Simulation summary

F6 Na1 Pd1 Tl2 in I4/mmm, germanium on the thallium site (GeTl), on 1 of 6 sublattice sites | DFT-r2SCAN (remark: doubtful: the average over energy may be far from the value at the Fermi level itself, and can even change the other way) | N(E) within ~0.4 eV of E_F 0.215 states/eV per atom
ScRu3Sn2 in P-3m1, neutral Sc-on-Sn antisite (site 1 of 3), 36-atom cell | r2SCAN-L | N(E) within ~0.4 eV of E_F 0.547 states/eV per atom
As1 Nb2 P1 in Imm2, (010) surface plane, t_film = 10.2 Å | rMS-RPBEl (remark: doubtful: it includes the strain energy of another functional's geometry) | γ_surf 2.35 J/m2
N6 Nb4 Ta1 V1 in R3, titanium on the vanadium site (Ti_V), on 1 of 4 sublattice sites | r2SCAN+rVV10 | N(E) within ~0.4 eV of E_F 0.237 states/eV per atom
In2 Se4 Zn1 in P-42m | DFT-PBEsol | elastic stiffness constant C33 54.11 GPa | elastic stiffness constant C44 29.37 GPa | Poisson's ratio ν_H in the Hill approximation 0.276 | polycrystalline P-wave velocity 3.470 km/s | polycrystalline transverse sound velocity 1.931 km/s | Θ_D (elastic) 214.6 K
CrB-type YGe in Cmcm, (100) surface plane, t_film = 6.4 Å | DFT-PBEsol | N(E) within ~0.2 eV of E_F 1.110 states/eV per atom
Br6 Cd1 Sb1 Tl1 in P312, (11-20) surface plane, t_film = 3.6 Å | r2SCAN+rVV10 | γ_surf 0.24 J/m2
B2O3-II, (010) surface plane, t_film = 4.6 Å | DFT-PBEsol | calculated energy band gap 6.23 eV [lab value: bulk B2O3 (amorphous): optical gap = 7.2 eV]
SnTe2 in Pa-3, Sb substituting for Te, 1 in 16 | DFT-HSE06 (remark: doubtful: the average over energy may be far from the value at the Fermi level itself, and can even change the other way) | N(E) within ~0.4 eV of E_F 0.177 states/eV per atom
CsRb3Pt2Bi4 in Amm2 | PET-OMat-S (machine-learned potential) | Θ_D (elastic) 74.03 K
N3 Ti2 Zr1 in P-3m1, oxygen on the nitrogen site (ON) (site 4 of 4), on 1 of 24 sublattice sites | DFT-r2SCAN | lattice parameter a 3.076 angstrom | unit-cell parameter c 15.14 angstrom | average bond length at the dopant site (6 nearest neighbors) 2.302 angstrom | relative variation of the volume per atom -0.058 %
K1 Lu1 O2 in P6_3/mmc, (11-20) surface plane, t_film = 5.0 Å | DFT-HSE06 | γ_surf 1.24 J/m2
BaSrCd2Cr4O16 in P-4m2 | DFT-HSE06 | volume per atom 14.9 Å3/atom
CaAu8Al4 in C2/m, Si substituting for Al, 1 in 8 | DFT-r2SCAN | lattice parameter a 10.67 angstrom | lattice parameter b 9.097 angstrom | unit-cell parameter c 5.542 angstrom | average bond length at the dopant site (10 nearest neighbors) 2.727 angstrom | relative variation of the volume per atom -0.329 %
La3GaO in C2/m | DFT-r2SCAN | smallest interatomic separation 2.354 angstrom
Ca2MgIn3Zn8 in P-4m2 | MS0 (remark: doubtful) | N(E) within ~0.4 eV of E_F 0.363 states/eV per atom